IrO2 in P42/mnm, N trapped at a vacancy of Ir, N next to 1 O, host O displaced off the lattice sites by r2SCAN -> N vibrational energy ħω (lowest of three modes, frozen host lattice) 65 meV, N vibrational energy ħω (middle of three modes, frozen host lattice) 89 meV, highest N vibrational frequency ħω in the rigid-lattice approximation 156 meV
Ta₂C in No. 164, N hopping between interstitial positions, 3D migration, highest saddle point, N with 6 Ta neighbours, host C atoms relaxed off-site by r2SCAN -> N vibrational energy ħω (lowest of three modes, frozen host lattice) 60 meV, N vibrational energy ħω (middle of three modes, frozen host lattice) 64 meV, highest N vibrational frequency ħω in the rigid-lattice approximation 75 meV